Calculated properties

tetragonal Sn₂InAg₄Sb (I4/mmm, tetragonal) was studied in GAM, where its calculated band-gap energy equals 0.00 eV.

monoclinic Pt₂Ta₂HfS₁₀ (C2/m, monoclinic) (+1.5% (001) biaxial strain) was studied in rev-vdW-DF2, where its calculated band-gap energy equals 0.00 eV.

CH4N2Se (P21212) was studied in HSE06+D3(BJ), where its calculated band-gap energy equals 3.70 eV.

tetragonal Rh₂SrSiGe (P4/nmm, tetragonal) was studied in vdW-DF-cx, where its calculated band-gap energy equals 0.00 eV.